Computed values

La4Ag3AuSi4 in Imm2 by r2SCAN meta-GGA -> DOS within ~0.4 eV of E_F 0.446 states/eV per atom, Hill-averaged shear modulus G_H 45.44 GPa, Young's modulus (Voigt–Reuss–Hill average) 115.4 GPa, Poisson's ratio (Voigt–Reuss–Hill average) 0.270, polycrystalline P-wave velocity 4.547 km s⁻¹, isotropic aggregate V_S 2.553 km s⁻¹
ZrIrPdAl in F-43m, neutral vacancy on the Al sublattice (V_{Al}), relative to the pure elements, supercell of 32 atoms by DFT (PBEsol) -> formation energy 2.7 eV
CsLi2H3O3 in P2_1/m, P substitutional on O (P_{O}) (site 2 of 3), P doping level: 8.33% by r2SCAN meta-GGA -> total spin moment per cell 1 μ_B, largest atomic spin magnetic moment 0.114 μ_B
perovskite KNiF3 in Pm-3m by r2SCAN meta-GGA -> largest atomic spin magnetic moment 1.702 μ_B [expt.: ordered moment 2.2 μB (perovskite, for Ni)]